Calculated properties

When tetragonal LiAg₂SbS₄ (space group I4̄, tetragonal) (uniaxial strain ∥ [110]: -1%) is calculated with PBEsol (remark: without LO-TO splitting), the top optical phonon is 368 cm-1.
When 1T-SnSe₂ (biaxially strained by +1.5% in the (0001) plane) is calculated with r²SCAN+D3(BJ) (remark: without LO-TO splitting), the top optical phonon is 244 cm-1.
When AuAg3 (space group I4/mmm) (-1% biaxial strain in the (001) plane) is calculated with PBEsol (remark: without LO-TO splitting), the top optical phonon is 172 cm-1.
When MgMn2O8 (space group P-3m1) is calculated with rVV10 (remark: without LO-TO splitting), the top optical phonon is 981 cm-1.
When cubic MnCo₂Sn (space group Fm3̄m, cubic) (biaxially strained by -3% in the (001) plane) is calculated with r2SCAN (remark: without LO-TO splitting), the top optical phonon is 263 cm-1.
When trigonal ordered Nb₂W₀.₅Mo₀.₅ (space group P3̄m1, trigonal) is calculated with HSE06 (remark: without LO-TO splitting), the top optical phonon is 252 cm-1.
We ran PET-MAD-S 1.6 (machine-learned potential) on orthorhombic HfAu₄Ga (space group Cmmm, orthorhombic) (remark: without LO-TO splitting) and found that its top optical phonon is 156 cm-1.
We ran PBEsol on Ti2Co3Cu (space group R-3m) (remark: without LO-TO splitting) and found that its top optical phonon is 407 cm-1.